Computed values

MgAg6In (P4/mmm) was studied in r2SCAN meta-GGA, where its absorption of a small sphere in water (400 to 700 nm) equals 22 μm²/μm³ and its absorption of a small sphere in water (700 to 1350 nm) equals 1.2 μm²/μm³.
Within r2SCAN meta-GGA, Zr2PtGa2 (C2/m) is found to have an absorption of a small sphere in water (400 to 700 nm) of 16 μm²/μm³ and an absorption of a small sphere in water (700 to 1350 nm) of 5.9 μm²/μm³.
PdAg2Au3 (Fddd) was studied in r2SCAN meta-GGA, where its absorption of a small sphere in water (400 to 700 nm) equals 27 μm²/μm³ and its absorption of a small sphere in water (700 to 1350 nm) equals 4.1 μm²/μm³.
CaLaPd2P2 (P63/mmc) was studied in r2SCAN meta-GGA, where its absorption of a small sphere in water (400 to 700 nm) equals 17 μm²/μm³ and its absorption of a small sphere in water (700 to 1350 nm) equals 9.0 μm²/μm³.